With ωB97X-D3(BJ), we obtain for the pre-reactive complex for the protonolysis reaction YCl$_3$ + N$_2$H$_4$ → Y(NH$_2$NH)Cl$_2$ + HCl in the gas phase (singlet state) an Y–Cl distance (bond broken in the reaction) of 2.49 Å, a Mayer bond order for the yttrium–chlorine bond that undergoes cleavage in the reaction of 0.89, a H–N distance (bond broken in the reaction) of 1.02 Å, a Mayer bond order for the hydrogen–nitrogen bond that undergoes cleavage in the reaction of 0.95, an Y-N bond distance (bond that forms during the reaction) of 2.46 Å and a MBO of the Y–N bond that forms in the reaction of 0.52.